Computed values

Formula & System & Method & Remark & IAO atomic charge of fluorine in the electronic ground state [e] \\
\hline
amorphous Al2O3 on amorphous InGaZnO4 & added F atom (bonded to 1 Al at 1.76 Å and 1 In at 2.28 Å with an angle of 134°; 0.4 Å into the amorphous Al2O3 from the interface) at an O vacancy with added H and F (charge +2; 0.1 Å into the amorphous Al2O3 from the interface) in a stack & HSE06 & one small model of the interface; includes a wider rearrangement of the stack & -0.51 \\